First-principles data

K3Li5S4 [P-43m]
functional: DFT-PBEsol
remark: doubtful: the cell and its end members may not have kept one structure
energy of mixing from Li2S and K2S in the Fm-3m structure: 219.5 meV/atom